Sn2Ge3SeTe4 (R3m), -0.8% biaxial strain in the (11-20) plane | r2SCAN+rVV10 | lowest optical phonon at the zone centre (negative if imaginary) 34.09 cm⁻¹
MnCoIrSn (Pmmm) | DFT (PBEsol) | lowest optical phonon at the zone centre (negative if imaginary) 101.5 cm⁻¹